Computed values

Task: estimate the PBE0-D3(BJ)//ωB97X-D3(BJ) result for the reactant complex of the gas-phase insertion SiH(N(CH3)2)3 + SiF2 → CH3N(CH3)Si(N(CH3)2)(SiHF2)N(CH3)CH3 (in the singlet electronic state) (remark: not checked against measurements).
Answer: relative enthalpy ΔH at 298 K (isolated reactants taken as zero) -69.5 kJ/mol

Q: What does r2SCAN-D4//ωB97X-D3(BJ) give for the product complex of the gas-phase ligand exchange Ru(CH3)Cp(CO)2 + AlCl3 → RuCpCl(CO)2 + Al(CH3)Cl2 (in the singlet electronic state) (remark: not checked against measurements)?
A: The relative enthalpy ΔH at 298 K (isolated reactants taken as zero) is -56.8 kJ/mol.

Task: estimate the PBE0-D3(BJ)//ωB97X-D3(BJ) result for the complex of Sn(CH3)3Cl with Al(CH3)2Cl formed when Sn(CH3)2Cl2 and Al(CH3)3 exchange ligands in the gas phase (in the singlet electronic state) (remark: not checked against measurements).
Answer: relative enthalpy ΔH at 298 K (isolated reactants taken as zero) -128.7 kJ/mol

Q: What does r2SCAN-D4//ωB97X-D3(BJ) give for the reactant complex of the gas-phase protolysis Ru(Me-amd)2(CO)2 + HCOOH → Ru(Me-amd)(HCOO)(CO)2 + HMe-amd (singlet; HMe-amd: N,N'-dimethylacetamidine, Me-amd: N,N'-dimethylacetamidinate) (remark: not checked against measurements)?
A: The relative enthalpy ΔH at 298 K (isolated reactants taken as zero) is -49.8 kJ/mol.

Q: What does PBE0-D3(BJ)//ωB97X-D3(BJ) give for an intermediate of the proton-transfer (protolysis) reaction SiHCl(NH2)2 + NH3 → SiH(NH2)3 + HCl in the gas phase (singlet state, with the old H-N and the new Si-N as its only reacting bonds) (remark: not checked against measurements)?
A: The relative enthalpy ΔH at 298 K (isolated reactants taken as zero) is 9.3 kJ/mol.

Task: estimate the ωB97M-V//ωB97X-D3(BJ) result for the reactant complex of the gas-phase protolysis Ta(NH2)I4 + NH3 → Ta(NH2)2I3 + HI (singlet) (remark: not checked against measurements).
Answer: relative enthalpy ΔH at 298 K (isolated reactants taken as zero) -103.0 kJ/mol

Task: estimate the PBE0-D3(BJ)//ωB97X-D3(BJ) result for the complex of Nb(CH3)F4 with In(CH3)2F formed when NbF5 and In(CH3)3 exchange ligands in the gas phase (in the singlet electronic state) (remark: not checked against measurements).
Answer: relative enthalpy ΔH at 298 K (isolated reactants taken as zero) -91.6 kJ/mol

Q: What does PW6B95-D3(BJ)//ωB97X-D3(BJ) give for the pre-reaction complex of the gas-phase oxidative addition Rh(CH2CHCH2)(CO)2 + PH3 → RhH(CH2CHCH2)(PH2)(CO)2 (in the singlet electronic state) (remark: not checked against measurements)?
A: The relative enthalpy ΔH at 298 K (isolated reactants taken as zero) is -31.0 kJ/mol.

Q: What does r2SCAN-D4//ωB97X-D3(BJ) give for an intermediate of the gas-phase oxidative addition Ir(hfac)(CO) + CH4 → IrH(hfac)(CH3)(CO) (singlet, with both the old and the new bonds; hfac: hexafluoroacetylacetonate) (remark: not checked against measurements)?
A: The relative enthalpy ΔH at 298 K (isolated reactants taken as zero) is -95.9 kJ/mol.

Q: What does r2SCAN-D4//ωB97X-D3(BJ) give for the complex of TiH3F with SiH3F formed when TiH2F2 and SiH4 exchange ligands in the gas phase (in the singlet electronic state) (remark: not checked against measurements)?
A: The relative enthalpy ΔH at 298 K (isolated reactants taken as zero) is 57.2 kJ/mol.

Task: estimate the r2SCAN-D4//ωB97X-D3(BJ) result for the reactant complex (RC) of the protolysis Ti(NH2)3Cl(g) + NH3(g) → Ti(NH2)4(g) + HCl(g) (in the singlet electronic state) (remark: not checked against measurements).
Answer: relative enthalpy ΔH at 298 K (isolated reactants taken as zero) -36.8 kJ/mol

Q: What does ωB97M-V//ωB97X-D3(BJ) give for the product complex of the gas-phase ligand exchange Ti(CH3)2Cp2 + AlCl3 → Ti(CH3)Cp2Cl + Al(CH3)Cl2 (in the singlet electronic state) (remark: not checked against measurements)?
A: The relative enthalpy ΔH at 298 K (isolated reactants taken as zero) is -140.4 kJ/mol.

Q: What does r2SCAN-D4//ωB97X-D3(BJ) give for the reactant complex of the gas-phase ligand exchange Ti(N(CH3)2)2Cl2 + BH3 → TiH(N(CH3)2)2Cl + BH2Cl (in the singlet electronic state) (remark: not checked against measurements)?
A: The relative enthalpy ΔH at 298 K (isolated reactants taken as zero) is -38.3 kJ/mol.

Q: What does r2SCAN-D4//ωB97X-D3(BJ) give for the reactant complex of the gas-phase abstraction Ti(CH3CH(CH3)O)4 + CH3 → Ti(CH3CH(CH2)O)(CH3CH(CH3)O)3 + CH4 (doublet state) (remark: not checked against measurements)?
A: The relative enthalpy ΔH at 298 K (isolated reactants taken as zero) is -5.5 kJ/mol.

Q: What does PW6B95-D3(BJ)//ωB97X-D3(BJ) give for the entrance-channel complex of the gas-phase Ta(C2H5)F4 + Zn(C2H5)2 → Ta(C2H5)2F3 + Zn(C2H5)F exchange reaction (in the singlet electronic state) (remark: not checked against measurements)?
A: The relative enthalpy ΔH at 298 K (isolated reactants taken as zero) is -30.6 kJ/mol.

Task: estimate the PW6B95-D3(BJ)//ωB97X-D3(BJ) result for the reactant complex of the gas-phase reaction MoH2Cp2 + SiCl(OSiH3)3 → MoHCp2Cl + SiH(OSiH3)3 (singlet; second reactant: a molecular model of a chloride; surface modeled: silica) (remark: not checked against measurements).
Answer: relative enthalpy ΔH at 298 K (isolated reactants taken as zero) -38.8 kJ/mol

Q: What does ωB97M-V//ωB97X-D3(BJ) give for the reactant complex of the gas-phase ligand exchange NbH3Cp2 + AlCl3 → NbH2Cp2Cl + AlHCl2 (in the singlet electronic state) (remark: not checked against measurements)?
A: The relative enthalpy ΔH at 298 K (isolated reactants taken as zero) is -129.4 kJ/mol.

Task: estimate the PBE0-D3(BJ)//ωB97X-D3(BJ) result for an intermediate of the gas-phase protolysis Ru(CH3)Cp(CO)2 + CH3OH → Ru(CH3O)Cp(CO)2 + CH4 (singlet, in which the incoming O or N is bound to a CO's carbon) (remark: not checked against measurements).
Answer: relative enthalpy ΔH at 298 K (isolated reactants taken as zero) 41.3 kJ/mol

Task: estimate the PBE0-D3(BJ)//ωB97X-D3(BJ) result for the reactant complex (RC) of the protolysis WCl4F(g) + HF(g) → WCl3F2(g) + HCl(g) (doublet state) (remark: not checked against measurements; strong spin-orbit coupling is left out).
Answer: relative enthalpy ΔH at 298 K (isolated reactants taken as zero) -22.5 kJ/mol

Task: estimate the r2SCAN-D4//ωB97X-D3(BJ) result for the reactant complex (RC) of the protolysis RuCl4(g) + HCOOH(g) → Ru(HCOO)Cl3(g) + HCl(g) (in the singlet electronic state) (remark: not checked against measurements; a ground state's spin is unsure).
Answer: relative enthalpy ΔH at 298 K (isolated reactants taken as zero) -55.1 kJ/mol

Task: estimate the ωB97M-V//ωB97X-D3(BJ) result for the reactant complex of the gas-phase ligand exchange AlF3 + Si(CH3)3(N(CH3)2) → Al(N(CH3)2)F2 + SiF(CH3)3 (singlet) (remark: not checked against measurements).
Answer: relative enthalpy ΔH at 298 K (isolated reactants taken as zero) -186.7 kJ/mol

Task: estimate the PW6B95-D3(BJ)//ωB97X-D3(BJ) result for the reactant complex (RC) of the protolysis Ti(CH3O)3I(g) + CH3OH(g) → Ti(CH3O)4(g) + HI(g) (in the singlet electronic state) (remark: not checked against measurements).
Answer: relative enthalpy ΔH at 298 K (isolated reactants taken as zero) -43.5 kJ/mol

Task: estimate the PW6B95-D3(BJ)//ωB97X-D3(BJ) (ωB97X-V for some structures) result for the complex of ReHCl4 with SiCl(CH3)3 formed when ReCl5 and SiH(CH3)3 exchange ligands in the gas phase (triplet electronic state) (remark: not checked against measurements; strong spin-orbit coupling is left out).
Answer: relative enthalpy ΔH at 298 K (isolated reactants taken as zero) -82.9 kJ/mol

Q: What does PW6B95-D3(BJ)//ωB97X-D3(BJ) give for the reactant complex of the gas-phase reaction Ru(acac)2(CO)2 + C6H5OH → Ru(OC6H5)(acac)(CO)2 + Hacac (singlet; second reactant: a molecular model of a phenolic hydroxyl; surface modeled: an oxidised carbon mask, or a resist; Hacac: acetylacetone (enol), acac: acetylacetonate) (remark: not checked against measurements)?
A: The relative enthalpy ΔH at 298 K (isolated reactants taken as zero) is -44.3 kJ/mol.